Crystal	Symmetry	expt.	Method	Remark	Formation energy [eV per atom]
Ti4WC5	R-3m	-	LAK	doubtful: it includes the strain energy of another functional's geometry	-0.77
TiMoCo4	F-43m	-	MACE-MPA-0 (machine-learned potential)	-	-0.11
VPt3SSe7	P3m1	-	LDA	-	-0.44
K2MnCrF7	Imma	-	PBE+U	-	-3.11
HgB2CSi	Pmn21	-	rev-vdW-DF2	-	0.47
B5N3As2	Imm2	-	r²SCAN	-	-0.27
molybdic anhydride-II	-	MoO3 (molybdite, Pnma): formation enthalpy = -745.2 kJ/mol, or -1.931 eV/atom (298 K)	LDA	doubtful: it includes the strain energy of another functional's geometry	-2.25
ordered Sc0.5Ga0.5N	P3m1	-	PBE	doubtful: it includes the strain energy of another functional's geometry	-0.92
zinc silicon nitride (ZnSiN2)	P-6m2	-	PBE+D3(BJ)	-	0.37
YTlNi6O8	Pm-3	-	PBE+U	-	-1.21
NiCoAl5	R3m	-	AM05	doubtful: it includes the strain energy of another functional's geometry	-0.20
anti-Th3P4-type La4Bi3	-	-	PBEsol	-	-0.96
BaFe2ZrO6	R3	-	PBE	doubtful: it includes the strain energy of another functional's geometry	-2.19
Zr2HfCN2	P3m1	-	PBEsol	-	-1.67
NbWS2Se2	P-6m2	-	r²SCAN	doubtful: it includes the strain energy of another functional's geometry	-0.85
ReTeMo2O12	I4mm	-	PBEsol	doubtful: it includes the strain energy of another functional's geometry	-1.42